Calculated properties

Crystal; Symmetry; Theory; Result
C14H8Cl2N2O4; P-1, triclinic; hybrid DFT (HSE06); "calculated min. direct gap 2.24 eV; calculated energy gap including spin-orbit interaction 2.20 eV"
Rb2HgSnSe4; I-42m, tetragonal; r2SCAN+rVV10; "in-plane (ab) hole effective mass 1.4 m_0; c-axis hole effective mass 1.3 m_0"
MnSc2HfS6; R3, rhombohedral; r2SCAN shifted to the HSE06 gap; "refractive index in the long-wavelength limit 2.70; high-frequency dielectric constant ε∞ 7.26; n at 589 nm 2.99; optical anisotropy Δn in the long-wavelength limit 0.029; Δn at 589 nm 0.076; direct absorption edge (α = 1 μm⁻¹) 2.58 eV"
CrTiTe4; P2/m; r2SCAN+rVV10; D(EF) 0.34 per eV per atom
Y2PdAu3Al4; P-4m2, tetragonal; DFT (r2SCAN); "Al 3p orbital occupancy per atom 2.4; centroid of the occupied Al 3p PDOS (EF = 0) -3.28 eV"
SrAu2F8; Pnnm, orthorhombic; DFT (r2SCAN); formation energy -2.06 eV per atom
NbAu3Zn2; P4/mmm, tetragonal; DFT (r2SCAN); "principal component of the electric field gradient at the niobium site 6.18 ×10²¹ V/m²; asymmetry parameter of the electric field gradient at Nb 0.00; absolute value of the nuclear quadrupole coupling constant of niobium 47.9 MHz; max. NQR freq. (Nb) 7.98 MHz; principal component of the electric field gradient at the zinc site -0.63 ×10²¹ V/m²; asymmetry parameter of the electric field gradient at Zn 0.00"
Cs2Li2UTe4; C2/m, monoclinic; r2SCAN+rVV10; absolute value of the spin moment μS at the U site (SOC included) 2.01 Bohr magnetons
LaBN2; R-3c, rhombohedral; DFT (r2SCAN); "La 5d orbital occupancy per atom 1.3; centre of gravity of the occupied La 5d states with respect to the top of the valence band -2.29 eV; La 4f orbital occupancy per atom 0.2; centre of gravity of the occupied La 4f states with respect to the top of the valence band -1.54 eV; B 2p orbital occupancy per atom 1.2; centre of gravity of the occupied B 2p states with respect to the top of the valence band -3.90 eV"
C2H5ClCuO4; P21/c, monoclinic; r2SCAN+rVV10; "electron effective mass mn* (density of states) 9.1 m_0; effective density of states in the conduction band at 300 K 6.9e+20 per cm³; spacing of the two lowest conduction bands in the spin channel of the CBM 0.00 eV; E_CBM(opposite spin) − E_CBM 3.28 eV; valence-band hole effective mass 4.6 m_0; density-of-states mass md* for holes 5.4 m_0"
YRhBN; P4/nmm; DFT (r2SCAN); formation energy -1.29 eV per atom
Li3Ni3IO8; R-3m, rhombohedral; r2SCAN+U; volume 10.1 Å^3/atom
BaCu2BS4; I-42m; DFT (r2SCAN); "saturation magnetic polarisation Js 0.045 T; electron spin polarisation at εF -7 %"
FeNi2Al3; P4/mmm, tetragonal; DFT (r2SCAN); "real part of the dielectric function at 633 nm -2.9; ε2 at 633 nm 15"
GeSe2 (germanium diselenide); Fdd2, orthorhombic; r2SCAN+rVV10; "a-axis hole mass mh,a 5.1 m_0; c-axis hole effective mass 5.2 m_0; hole effective mass along the b axis 6.3 m_0"
BaFe4Sb2O12; I4/m; r2SCAN+U shifted to the HSE06 gap; "refractive index in the long-wavelength limit 2.04; high-frequency dielectric constant ε∞ 4.16; n at 589 nm 2.11; optical anisotropy Δn in the long-wavelength limit 0.076; Δn at 589 nm 0.086; Abbe number 19"